Computed values

According to SCAN, Pd₅InAs in P4/mmm, #123 has an electronic density of states near the Fermi level (within about 0.2 eV) of 0.170 states/eV per atom.

According to LDA, VNbSe₄ in P6̄m2, #187 (same cell size and shape as VNbS₄) has an electronic density of states near the Fermi level (within about 0.2 eV) of 0.821 states/eV per atom, a near-E_F spin polarization of -13.45 % and a largest on-site spin moment of 0.512 μ_B.

According to LAK, GaAl3Sb4 in Pmm2 (remark: doubtful: the k-mesh, or the interpolation on it, may be too coarse) has an electronic density of states near the Fermi level (within about 0.2 eV) of 0.590 states/eV per atom.

At the LDA level, LuLaTe6 in Amm2 shows an electronic density of states near the Fermi level (within about 0.2 eV) of 0.255 states/eV per atom.

At the PBEsol level, Nb₅CN₄ in R3̄m, #166 (at 3 GPa) shows an electronic density of states near the Fermi level (within about 0.2 eV) of 0.425 states/eV per atom.

According to PBE, RuPt in P4/mmm, #123 has an electronic density of states near the Fermi level (within about 0.2 eV) of 1.445 states/eV per atom and a mean Fermi speed of 4.680 10⁵ m/s.

At the PBE level, Ba₃Mg₂Bi₃ in P4̄m2, #115 shows an electronic density of states near the Fermi level (within about 0.2 eV) of 0.390 states/eV per atom.

According to rev-vdW-DF2, Li₂Au in R3m, #160 has an electronic density of states near the Fermi level (within about 0.2 eV) of 0.349 states/eV per atom and a mean Fermi speed of 8.743 10⁵ m/s.